First-principles data

HSE06 run on Cu2O in Pn-3m, interstitial K, in the lowest form on its migration path (remark: a rival form or path lies close; not checked against measurements) finished: lowest principal value of the defect elastic dipole, q = +1, Fermi energy at the valence-band maximum (expansion positive) = 16.2 eV, intermediate principal value of the force dipole tensor (elastic dipole, positive for dilation of the crystal) in the +1 charge state, E_F at the valence band top = 16.3 eV, elastic dipole tensor, max. principal value (q = +1, E_F at VBM, > 0 for expansion) = 20.1 eV
r2SCAN run on tetragonal hafnium silicate (HfSiO₄) in I4₁/amd, P(Si)–F(O) complex, lowest formation energy configuration for each q (remark: not checked against measurements) finished: lowest principal value of the defect elastic dipole, q = -4, Fermi energy at the valence-band maximum (expansion positive) = 17.7 eV, intermediate principal value of the force dipole tensor (elastic dipole, positive for dilation of the crystal) in the -4 charge state, E_F at the valence band top = 26.1 eV, elastic dipole tensor, max. principal value (q = -4, E_F at VBM, > 0 for expansion) = 35.4 eV
HSE06 run on β-gallium oxide, Zr(Ga)–Be(Ga) complex, lowest formation energy configuration for each q (remark: not checked against measurements) finished: lowest eigenvalue of the elastic dipole tensor in charge state 0 (positive for lattice expansion) = -2.3 eV, P_2 (q = 0), elastic dipole tensor eigenvalue with P_1 ≤ P_2 ≤ P_3 (positive for expansion) = -0.8 eV, highest principal component of the elastic dipole tensor, P_max (charge state 0, positive for expansion of the host) = -0.1 eV
HSE06 run on monoclinic ZrO2 in P21/c, Ga on Zr's site next to a vacancy of O, in its lowest form at each charge (remark: not checked against measurements) finished: lowest principal value of the defect elastic dipole, q = -1, Fermi energy at the valence-band maximum (expansion positive) = -7.3 eV, intermediate principal value of the force dipole tensor (elastic dipole, positive for dilation of the crystal) in the -1 charge state, E_F at the valence band top = -1.7 eV, elastic dipole tensor, max. principal value (q = -1, E_F at VBM, > 0 for expansion) = 0.6 eV
RPBE run on niobium (Nb), V(Nb)–In(Nb) complex, most stable configuration on the diffusion path (remark: a rival form or path lies close; the same calculation in PBEsol missed its lab check) finished: lowest principal value of the force dipole tensor (positive when it dilates the crystal) = -6.2 eV, intermediate eigenvalue of the elastic dipole tensor (positive for lattice expansion) = -3.2 eV, largest principal value of the elastic dipole tensor (positive for lattice expansion) = -3.2 eV
r2SCAN run on gallium nitride (GaN), Zn(Ga)–Mg(Ga) complex, lowest formation energy configuration for each q (remark: the pair may not be bound; not checked against measurements) finished: lowest principal value of the defect elastic dipole, q = -2, Fermi energy at the valence-band maximum (expansion positive) = 4.7 eV, intermediate principal value of the force dipole tensor (elastic dipole, positive for dilation of the crystal) in the -2 charge state, E_F at the valence band top = 4.9 eV, elastic dipole tensor, max. principal value (q = -2, E_F at VBM, > 0 for expansion) = 9.3 eV
r2SCAN run on monoclinic hafnium oxide in P2₁/c, S(O)–F(O) complex, lowest formation energy configuration for each q (remark: not checked against measurements) finished: lowest principal value of the defect elastic dipole, q = +1, Fermi energy at the valence-band maximum (expansion positive) = -2.2 eV, intermediate principal value of the force dipole tensor (elastic dipole, positive for dilation of the crystal) in the +1 charge state, E_F at the valence band top = 9.0 eV, elastic dipole tensor, max. principal value (q = +1, E_F at VBM, > 0 for expansion) = 19.7 eV
r2SCAN run on ZrSiO4 in I41/amd, Cl on O's site next to a vacancy of O, in the lowest form on its migration path (remark: not checked against measurements) finished: lowest principal value of the defect elastic dipole, q = +1, Fermi energy at the valence-band maximum (expansion positive) = -2.1 eV, intermediate principal value of the force dipole tensor (elastic dipole, positive for dilation of the crystal) in the +1 charge state, E_F at the valence band top = 5.0 eV, elastic dipole tensor, max. principal value (q = +1, E_F at VBM, > 0 for expansion) = 21.9 eV
HSE06 run on c-boron nitride, O(N)–C(B) complex, lowest formation energy configuration for each q (remark: not checked against measurements) finished: lowest principal value of the defect elastic dipole, q = -1, Fermi energy at the valence-band maximum (expansion positive) = -0.7 eV, intermediate principal value of the force dipole tensor (elastic dipole, positive for dilation of the crystal) in the -1 charge state, E_F at the valence band top = 10.8 eV, elastic dipole tensor, max. principal value (q = -1, E_F at VBM, > 0 for expansion) = 35.4 eV
r2SCAN run on sapphire (alumina), Cl(O)–C(Al) complex, lowest formation energy configuration for each q (remark: not checked against measurements) finished: lowest eigenvalue of the elastic dipole tensor in charge state 0 (positive for lattice expansion) = 14.5 eV, P_2 (q = 0), elastic dipole tensor eigenvalue with P_1 ≤ P_2 ≤ P_3 (positive for expansion) = 17.8 eV, highest principal component of the elastic dipole tensor, P_max (charge state 0, positive for expansion of the host) = 25.6 eV
HSE06 run on 4H-SiC in P63mc, O on C's site next to Ti on Si's site, in its lowest form at each charge (remark: not checked against measurements) finished: lowest principal value of the defect elastic dipole, q = +1, Fermi energy at the valence-band maximum (expansion positive) = -4.0 eV, intermediate principal value of the force dipole tensor (elastic dipole, positive for dilation of the crystal) in the +1 charge state, E_F at the valence band top = 8.4 eV, elastic dipole tensor, max. principal value (q = +1, E_F at VBM, > 0 for expansion) = 12.8 eV
r2SCAN run on bixbyite In2O3 in Ia-3, W on In's site next to interstitial O, in its lowest form at each charge (remark: not checked against measurements) finished: lowest principal value of the defect elastic dipole, q = +1, Fermi energy at the valence-band maximum (expansion positive) = -2.2 eV, intermediate principal value of the force dipole tensor (elastic dipole, positive for dilation of the crystal) in the +1 charge state, E_F at the valence band top = 3.0 eV, elastic dipole tensor, max. principal value (q = +1, E_F at VBM, > 0 for expansion) = 4.4 eV
HSEsol run on α-quartz SiO2 in P3221, As on Si's site next to Mg on Si's site, in its lowest form at each charge (remark: the supercell may bias an open shell's anisotropy; not checked against measurements) finished: lowest eigenvalue of the elastic dipole tensor in charge state 0 (positive for lattice expansion) = -3.6 eV, P_2 (q = 0), elastic dipole tensor eigenvalue with P_1 ≤ P_2 ≤ P_3 (positive for expansion) = 3.2 eV, highest principal component of the elastic dipole tensor, P_max (charge state 0, positive for expansion of the host) = 12.1 eV
PBEsol run on C-type scandium oxide, Inᵢ defect, most stable configuration on the diffusion path (remark: a rival form or path lies close; not checked against measurements) finished: lowest principal value of the defect elastic dipole, q = +1, Fermi energy at the valence-band maximum (expansion positive) = 19.1 eV, intermediate principal value of the force dipole tensor (elastic dipole, positive for dilation of the crystal) in the +1 charge state, E_F at the valence band top = 19.1 eV, elastic dipole tensor, max. principal value (q = +1, E_F at VBM, > 0 for expansion) = 21.5 eV
r2SCAN run on gallium arsenide (GaAs), V(Ga)–S(As) complex, lowest formation energy configuration for each q (remark: the spin is unsure) finished: lowest eigenvalue of the elastic dipole tensor in charge state 0 (positive for lattice expansion) = -9.9 eV, P_2 (q = 0), elastic dipole tensor eigenvalue with P_1 ≤ P_2 ≤ P_3 (positive for expansion) = -9.9 eV, highest principal component of the elastic dipole tensor, P_max (charge state 0, positive for expansion of the host) = -0.6 eV
DD-r2SCAN run on hexagonal lanthanum oxide, Hf(La)–Hf(La) complex, lowest formation energy configuration for each q (remark: not checked against measurements) finished: lowest eigenvalue of the elastic dipole tensor in charge state 0 (positive for lattice expansion) = -17.2 eV, P_2 (q = 0), elastic dipole tensor eigenvalue with P_1 ≤ P_2 ≤ P_3 (positive for expansion) = -5.6 eV, highest principal component of the elastic dipole tensor, P_max (charge state 0, positive for expansion of the host) = -0.4 eV